{"compound": "ordered BaZn2AlSi0.5Ge0.5", "space_group": "Amm2", "system": "-2.25% [001] uniaxial strain", "method": "PET-MAD-S 1.6 (machine-learned potential)", "volume [Å³ per atom]": 21.4}
{"compound": "AsCdGeSb", "space_group": "Cc", "method": "DFT (PBEsol)", "volume [Å³ per atom]": 27.8}
{"compound": "Cd6Se5Te", "space_group": "Cm", "method": "DFT (PBEsol)", "volume [Å³ per atom]": 29.1}
{"compound": "CsCl-type iron monosilicide", "method": "DFT-LDA", "volume [Å³ per atom]": 10.0}
{"compound": "ordered Sr0.5Ca0.5IrFeGe2", "space_group": "C222", "method": "DFT (r2SCAN)", "volume [Å³ per atom]": 18.2}
{"compound": "ordered ZnS0.25Se0.75", "space_group": "P3m1", "system": "at a pressure of 4.5 GPa", "method": "DFT (r2SCAN)", "volume [Å³ per atom]": 20.7}
{"compound": "Ge2NbTi3", "space_group": "I4mm", "method": "PET-OMAD-S (machine-learned potential)", "volume [Å³ per atom]": 15.9}
{"compound": "GaAu2Cu9", "space_group": "P-3m1", "method": "hybrid DFT (HSE06)", "volume [Å³ per atom]": 13.2}